* W2MoReS8 (Imm2), Sb substituting for W, 1 in 4: rev-vdW-DF2 (remark: doubtful: the average over energy may be far from the value at the Fermi level itself, and can even change the other way) density of states within about 0.4 eV of the Fermi level 0.371 states/eV per atom
* InGa7N7As (No. 6), neutral nitrogen vacancy (VN) (site 6 of 7), 32-atom cell: HISS density of states within about 0.4 eV of the Fermi level 0.080 states/eV per atom
* Y4SnC2Bi(11-20) surface (No. 187), 9.0 Å film: GGA-PBEsol density of states within about 0.2 eV of the Fermi level 0.380 states/eV per atom
* Ti2IrGe2 (No. 12): HSE density of states within about 0.2 eV of the Fermi level 0.410 states/eV per atom
* WCo2Ni (No. 119): r²SCAN energy of formation 0.06 eV per atom
* CuIn2AsTe2 (I-4m2), (100) surface, 8.7 Å film: r²SCAN surface energy 0.45 J/m²
* Ge5Si2C (No. 35): r²SCAN lattice constant a 7.495 Å, lattice constant b 7.560 Å, lattice constant c 5.321 Å
* In2PBi(110) surface (No. 122), 4.5 Å film: GGA-PBEsol surface energy 0.38 J/m²
* Cs2AcBiTe4 (No. 10): HSE volume 43.9 Å³ per atom
* CaIn2Bi (No. 123), neutral antisite calcium on the bismuth sublattice (CaBi), 32-atom cell: r²SCAN mean outward shift of the defect site's first shell of neighbours -0.005 Å, largest shift of a host atom 0.166 Å
* NbRhPt3(001) surface (No. 63), 7.7 Å film: GGA-PBEsol work function 5.06 eV
* potassium hexafluoroplatinate(V) (No. 166): r²SCAN+D3(BJ)+SOC energy of formation -1.96 eV per atom
* In5AlP4As2 (No. 6), neutral antisite phosphorus on the arsenic sublattice (PAs) (next to 2 Al and 2 In), 24-atom cell, from the pure elements: PET-OMat-S (machine-learned potential) defect formation energy -0.08 eV
* TiPdNiSn(110) surface (No. 216), 6.6 Å film: LDA density of states within about 0.2 eV of the Fermi level 1.022 states/eV per atom
* gallium antimonide (No. 36): r²SCAN lattice constant a 4.321 Å, lattice constant b 7.483 Å, lattice constant c 7.130 Å, density 5.517 g/cm³, mean distance to the nearest neighbour 2.652 Å, mean distance from Sb to its 4 nearest neighbours 2.655 Å [experimental value: GaSb (F-43m): density 5.619 g/cm³ (single crystal, 293 K)]
* TiAu4 (C2/m), Cr substituting for Ti, 1 in 6: r²SCAN density of states within about 0.4 eV of the Fermi level 0.466 states/eV per atom, spin polarisation near the Fermi level 15.73 %, net spin moment of the cell 4.178 μB, largest spin moment on one atom 3.951 μB
* Sr2LaTe3, (11-20) thin film, about 9 Å thick ({110} on the underlying cubic axes), with Ca for the outermost Sr: HISS+SOC computed band gap 0.00 eV
* PdAg3(100) surface (No. 59), 7.0 Å film: TASK (remark: doubtful) work function 4.02 eV
* MgV2P2O10 (No. 12), neutral oxygen vacancy (Vac_O) (site 1 of 4), 30-atom cell: GGA-PBEsol (remark: doubtful) largest spin moment on one atom 1.889 μB
* CaLaSi2(001) surface (No. 63), 6.6 Å film: r²SCAN+D3(BJ) work function 3.54 eV
* ordered Sn0.5Ge0.0625Si0.4375 (No. 81): HSE computed widest gap near the Fermi level 0.645 eV, computed gap between filled and empty levels 0.645 eV
* VNiP (P-62m), neutral V-on-P antisite (9-fold site), 27-atom cell: r²SCAN density of states within about 0.4 eV of the Fermi level 0.895 states/eV per atom
* Zn6S5Se(100) surface (No. 5), 11.5 Å film: HSE computed band gap 3.28 eV
* Hf2Co2In, (100) thin film, about 7 Å thick (on the ordered crystal's own axes), with Mn for the outermost Co: HSEsol density of states within about 0.2 eV of the Fermi level 0.433 states/eV per atom, spin polarisation near the Fermi level 36.17 %, largest spin moment on one atom 4.220 μB
* Hf2TaMoSi2 (No. 26), neutral tantalum vacancy (VTa), 24-atom cell, from the pure elements: r²SCAN+SOC defect formation energy 3.45 eV
* ScHf2ZrN4 (P2/m), neutral Hf vacancy (site 1 of 2), 32-atom cell, from the pure elements: SG4 (remark: doubtful: it includes the strain energy of another functional's geometry) defect formation energy 3.87 eV
* NbAl3 (Pm-3m): vdW-DF density of states within about 0.4 eV of the Fermi level 0.541 states/eV per atom
* CuInGa3 (P21/m), (100) surface, 11.9 Å film: MS1 work function 4.22 eV
* Y2Au3AgGa4 (No. 115), neutral yttrium self-interstitial (Y_i), 30-atom cell, from the pure elements: r²SCAN+SOC (remark: doubtful: it includes the strain energy of another functional's geometry) defect formation energy 1.93 eV
* MgFeAlO4 (No. 74): GGA-PBEsol largest spin moment on one atom 3.914 μB
* Ir2Si (Pnma), (100) surface, 7.9 Å film: HSEsol density of states within about 0.2 eV of the Fermi level 0.419 states/eV per atom
* RbInPo (Cmcm): TM density of states within about 0.2 eV of the Fermi level 0.100 states/eV per atom